Simulation summary

| compound | space group | functional | remark | result | experiment |
|---|---|---|---|---|---|
| Li2MgIn | No. 225 | r²SCAN | - | permittivity at 633 nm (ε1) 8.6; permittivity at 633 nm (ε2) 26 | - |
| Y2Pt2Ge | No. 15 | r²SCAN | - | reflectance (450 nm) 41 %; reflectance (550 nm) 52 %; reflectance (633 nm) 52 %; reflectance (650 nm) 53 % | - |
| CuNpBr6 | No. 5 | r2SCAN+U+rVV10 | - | net moment 0.2 μB per atom | - |
| Bi3Sb2 | No. 8 | r2SCAN+rVV10 | metallic, and in good metals electrons carry most of the heat | bulk over shear modulus 1.79; longitudinal sound speed 2.73 km/s; transverse sound speed 1.54 km/s; mean sound speed 1.72 km/s; Debye temperature 158 K; minimum lattice thermal conductivity 0.31 W/(m K) | - |
| YZr3Ru4 | No. 166 | r²SCAN | - | elastic constant (C11) 270 GPa; elastic constant (C12) 113 GPa; elastic constant (C13) 129 GPa; elastic constant (C33) 245 GPa; elastic constant (C44) 98.0 GPa; elastic constant (C14) 25.9 GPa | - |
| ZrPdAs | No. 189 | r²SCAN | - | permittivity at 633 nm (ε1) 8.2; permittivity at 633 nm (ε2) 18 | - |
| NiPtSbO6 | No. 102 | r2SCAN+U | - | quadrupole coupling size (Sb) 73.3 MHz; highest NQR line (Sb) 21.4 MHz | - |
| BaNi2Sn2 | No. 12 | r²SCAN | - | energy of formation -0.4 eV per atom | - |
| HfTeS | No. 156 | r2SCAN+rVV10 | - | mean Bader basin volume (Hf) 13.5 Å³; mean Bader basin volume (Te) 37.1 Å³; mean Bader basin volume (S) 29.1 Å³ | - |
| TlCdNpCl6 | P-31c | HSE | - | theoretical band gap 3.4 eV | - |
| SrMg2Au2Ge2 | No. 166 | r²SCAN | - | nearest neighbours (Au–Ge) 2.59 Å; nearest neighbours (Mg–Au) 2.75 Å; nearest neighbours (Sr–Ge) 3.31 Å | - |
| YAu3Al2 | No. 65 | r²SCAN | - | wavelength (dip in reflectance) 510 nm; reflectance (dip in reflectance) 46 % | - |
| SrScPt2 | No. 166 | r²SCAN | - | interband ε2 (0.5 eV) 31; interband ε2 (0.75 eV) 27; interband ε2 (1 eV) 24; interband ε2 (1.25 eV) 17; interband ε2 (1.5 eV) 23; interband ε2 (2 eV) 20 | - |
| Ti2CoRhSb2 | No. 6 | r²SCAN | - | distance to the next valence band 0.00 eV | - |
| AgGa5Te8 | No. 111 | r2SCAN+rVV10 | - | mean Bader charge (Ag) 0.09 e; mean Bader charge (Ga) 0.68 e; mean Bader charge (Te) -0.44 e | - |
| hexagonal P4O10 | R3c | HSE | - | theoretical band gap 7.7 eV | P4O10 (amorphous): optical gap = 8.6 eV (UV absorption edge) |
| Sr2NiPdP2 | No. 187 | r²SCAN | - | electrons per atom (filled shells, Ni 3d) 9.0; band centre from the Fermi level (filled shells, Ni 3d) -1.38 eV; electrons per atom (filled shells, Pd 4d) 9.4; band centre from the Fermi level (filled shells, Pd 4d) -3.38 eV; electrons per atom (filled shells, P 3p) 4.3; band centre from the Fermi level (filled shells, P 3p) -2.86 eV | - |
| Ba2SrZr2O7 | I4/mmm | r²SCAN | - | gap slope with pressure 15.6 meV/GPa; theoretical gap slope with log volume -2.04 eV; theoretical least direct gap slope with log volume -0.84 eV; hydrostatic bulk modulus 131 GPa | - |
| Cs2TlVI6 | C2/m | HSE | - | sizes of the largest moments within atomic spheres (V) 1.99 μB | - |
| CsMg4Mn6O15 | No. 229 | r2SCAN+U | - | net moment 0.8 μB per atom | - |
| SrAgGa | P-6m2 | r²SCAN | - | volume 26 Å³ per atom | - |
| Rb2NaAlCl6 | No. 225 | r2SCAN+rVV10 | - | distance to the next valence band 0.00 eV | - |
| LaAgTiO4 | No. 129 | r²SCAN | - | hole mass (in the ab plane) 1.0 m_e | - |
| Ta6MoCr | No. 139 | r²SCAN | - | width of hyperbolic range 0.00 eV; mean interband ε2 from 800 to 2500 nm 28 | - |